At the HSE06 (relaxed in HSE06) level, low-density amorphous InGaZnO$_{4}$ (5.24 g/cm³) with one O atom replaced by F (host O site (original neighbors: Ga 1.83 Å, Zn 1.98 Å, In 2.05 Å), Fermi level: CBM, references: 1/2 F$_{2}$, 1/2 O$_{2}$) (remark: a learned potential made the glass; not checked against measurements; one site in one model; includes a lasting rearrangement of the glass) shows a formation energy in charge state -1 of -0.37 eV.

According to HSE06, interstitial O in non-crystalline In-Ga oxide of metal ratio In:Ga = 3:1 (at a site where it rests at charge 0 as a peroxide ion, with O bonded to In at 2.12 Å, In at 2.13 Å, In at 2.63 Å, and O bonded to In at 2.16 Å, In at 2.41 Å, In at 2.54 Å, Fermi level at the conduction band minimum, against ½O2) (remark: a learned potential made the glass; not checked against measurements, and a related check on crystals missed; a single hole may be bound too weakly; one site in one model) has a formation energy in charge state -1 of 0.85 eV.

According to HSE06 (relaxed in HSE06), an interstitial N$_{2}$ molecule in amorphous In-Ga-Zn oxide (In:Ga:Zn = 10:1:1) (mean of sites neighboring voids, ε$_{F}$ at the CBM, chemical potential set by N$_{2}$ gas) (remark: a learned potential made the glass; not checked against measurements; without dispersion) has a formation energy in charge state 0 of 1.50 eV.

According to RPBE//rev-vdW-DF2, AlHCl adsorbed on Al-terminated RuAl(100) (remark: the same calculation in rev-vdW-DF2 missed its lab check) has a ΔE$_{form}$ with Al(s) and HCl(g) as reference states of -1.45 eV.

At the optB88-vdW//rev-vdW-DF2 level, CH$_{2}$ on the (111) surface of rhodium (remark: the same calculation in rev-vdW-DF2 missed its lab check) shows a formation energy referenced to gas-phase CH$_{4}$ and H$_{2}$ of 0.75 eV.

At the r2SCAN level, N vacancy close to the GaN(1$\bar{1}$00)/SiO$_{2}$ interface (3.4 Å into the GaN from interface 2, at a site bonded to 4 Ga, Fermi level at the VBM of GaN, against N2 molecules) (remark: one site in one model; not checked against measurements) shows a defect formation energy in charge state +3 of 1.90 eV, a defect formation energy in charge state +2 of 1.92 eV, a defect formation energy in charge state +1 of 1.89 eV, a defect formation energy in charge state 0 of 4.17 eV and a defect formation energy in charge state -1 of 6.66 eV.

According to r2SCAN+rVV10//rev-vdW-DF2, CH$_{3}$NH* on Si-terminated t-WSi$_{2}$(112) (remark: the same calculation in rev-vdW-DF2 missed its lab check) has an energy of formation from CH$_{4}$(g), NH$_{3}$(g) and H$_{2}$(g) of -0.20 eV.

At the r2SCAN+rVV10//rev-vdW-DF2 level, CH$_{3}$C(C)CCH$_{2}$ adsorbed on Ru/Si-terminated CsCl-type RuSi(110) (remark: the same calculation in rev-vdW-DF2 missed its lab check) shows a formation energy referenced to gas-phase CH$_{4}$ and H$_{2}$ of 5.86 eV.

At the HSE06 level, oxygen vacancy in amorphous In–Ga–Zn–O (In:Ga:Zn = 3:1:2) (O site with 2 In + 1 Ga neighbours, averaged over 4 sites, E$_{F}$ = CBM, ½O$_{2}$ reference) (remark: a learned potential made the glass; not checked against measurements; some of its traps are shallow in r2SCAN, and may ionise in a larger cell) shows a formation energy in charge state 0 of 2.99 eV.

At the HISS level, oxygen interstitial (O_i) in a-In-Ga-Zn-O with In:Ga:Zn = 1:3:6 (at a site where it rests at charge 0 as a peroxide ion, with O bonded to Zn at 1.92 Å, Zn at 1.95 Å, Zn at 2.24 Å, and O bonded to Zn at 1.98 Å, Zn at 2.10 Å, Fermi level at the conduction band minimum, against ½O2) (remark: a learned potential made the glass; not checked against measurements, and a related check on crystals missed; a single hole may be bound too weakly; one site in one model; includes a lasting rearrangement of the glass) shows a formation energy in charge state -1 of 0.28 eV.

At the optB88-vdW//rev-vdW-DF2 level, MoF* on F-precovered Mo(321), 5.4 F nm⁻² (lateral cell area: 1.11 nm²) (remark: the same calculation in rev-vdW-DF2 missed its lab check on clean surfaces; the layer rearranges into a higher form than its reference, and a lower one may exist) shows a formation energy, ΔE$_{form}$, using solid Mo, HF gas and H$_{2}$ gas as references of -0.62 eV and an E$_{ads}$ − E$_{ads}$(clean surface), positive if weaker of 0.67 eV.

At the r2SCAN+rVV10//rev-vdW-DF2 level, cyclo[C(CH2CH3)CH2CH2CH2CH2] adsorbed on Si-terminated IrSi(011) (axes b < a < c) (remark: the same calculation in rev-vdW-DF2 missed its lab check) shows a formation energy referenced to gas-phase CH$_{4}$ and H$_{2}$ of 4.44 eV.

According to r2SCAN, an O vacancy near the interface of monoclinic ZrO$_{2}$(001) on amorphous SiO$_{2}$ (5.9 Å into the monoclinic ZrO2 from interface 1, at a site bonded to 3 Zr, Fermi level at the VBM of monoclinic ZrO2, against O2 molecules) (remark: one site in one model; not checked against measurements) has a defect formation energy in charge state +2 of 0.39 eV, a defect formation energy in charge state +1 of 3.21 eV, a defect formation energy in charge state 0 of 6.57 eV, a defect formation energy in charge state -1 of 10.79 eV and a defect formation energy in charge state -2 of 15.19 eV.

According to RPBE//rev-vdW-DF2, CHCNCH on the (10$\bar{1}$1) surface of ruthenium (remark: the same calculation in rev-vdW-DF2 missed its lab check) has an energy of formation from CH$_{4}$(g), NH$_{3}$(g) and H$_{2}$(g) of 4.92 eV.

According to RPBE//rev-vdW-DF2, the Ir(acetylacetonate)2 adsorbate on the Ir(111) slab (acac: acetylacetonate) (remark: the same calculation in rev-vdW-DF2 missed its lab check) has a formation energy relative to Ir(s), CH$_{4}$(g), H$_{2}$O(g) and H$_{2}$(g) of 14.65 eV.

At the r2SCAN level, interstitial H near the interface of Al2O3 on As-terminated In0.5Ga0.5As(001) (5.0 Å into the amorphous Al2O3 from interface 1, the upper As-terminated (001) face of In0.5Ga0.5As against Al2O3, bonded to 1 O at charge +1, bonded to 2 Al at charge -1, Fermi level at the VBM of In0.5Ga0.5As, against H2 molecules) (remark: one site in one model; its depth differs with its charge; not checked against measurements) shows a defect formation energy in charge state -1 of 0.29 eV.

According to RPBE//rev-vdW-DF2, cyclo[CH(SiCl)CHCHCHCH] adsorbed on Ni/Si-terminated NiSi(010) (axes b < a < c) (remark: the same calculation in rev-vdW-DF2 missed its lab check) has a ΔE$_{form}$ (ref. HCl(g), SiH$_{4}$(g), CH$_{4}$(g), H$_{2}$(g)) of 4.85 eV.

At the r2SCAN+rVV10//rev-vdW-DF2 level, Ti(HCl)(NH2)Cp adsorbed on N/Ti-terminated TiN(100) (remark: the same calculation in rev-vdW-DF2 missed its lab check; some starts fell apart, so it may be short-lived) shows an energy of formation from Ti(s), CH$_{4}$(g), HCl(g), NH$_{3}$(g) and H$_{2}$(g) of 5.04 eV.

At the r2SCAN level, H interstitial (H_i) near the interface, m-HfO$_{2}$(001) on a-SiO$_{2}$ (3.4 Å into the amorphous SiO2 from interface 2, bonded to 1 O at charge +1, bonded to 1 Si at charge -1, Fermi level at the VBM of monoclinic HfO2, against H2 molecules) (remark: one site in one model; its depth differs with its charge; not checked against measurements) shows a defect formation energy in charge state +1 of -2.29 eV.

At the RPBE//rev-vdW-DF2 level, C2 adsorbed on tetragonal MoSi$_{2}$(110) with mixed Mo/Si termination (remark: the same calculation in rev-vdW-DF2 missed its lab check) shows a formation energy referenced to gas-phase CH$_{4}$ and H$_{2}$ of 3.69 eV.

At the r2SCAN+rVV10//rev-vdW-DF2 level, Ta(NH$_{3}$)F$_{3}$* on the N-terminated ε-TaN(10$\bar{1}$1) surface (remark: the same calculation in rev-vdW-DF2 missed its lab check) shows a formation energy relative to Ta(s), HF(g), NH$_{3}$(g) and H$_{2}$(g) of -7.24 eV.

At the rev-vdW-DF2 level, SiH$_{3}$SiH$_{2}$SiH$_{2}$ adsorbed on the Ti-precovered Si-terminated C54-TiSi$_{2}$(111) surface (17.6 Ti/nm²) (lateral cell area: 1.36 nm²) (remark: this method missed its lab check on clean surfaces; the program warned about an electronic state; an adsorbed state may be short-lived) shows a formation energy referenced to gas-phase SiH$_{4}$ and H$_{2}$ of -2.51 eV and an E$_{ads}$ − E$_{ads}$(clean surface), positive if weaker of -1.71 eV.

According to HSE06 (relaxed in HSE06), the Cl-for-O substitution in amorphous In-Zn oxide with 1 In to every 3 Zn (O site, host d(O–In) = 2.08, 2.11, 2.35 Å and d(O–Zn) = 2.15 Å, E$_{F}$ = E$_{CBM}$, μ = ½E(Cl$_{2}$) and ½E(O$_{2}$)) (remark: a learned potential made the glass; not checked against measurements; one site in one model; in a larger cell the conduction band may take its electrons) has a formation energy in charge state -1 of 4.43 eV.

At the DD-PBE0 level, V_O in a-In-Zn-O (In:Zn = 5:1) (average over sites, Fermi energy at the conduction band bottom, with respect to ½O$_{2}$) (remark: a learned potential made the glass; not checked against measurements; some of its traps are shallow in r2SCAN, and may ionise in a larger cell) shows a formation energy in charge state 0 of 3.17 eV.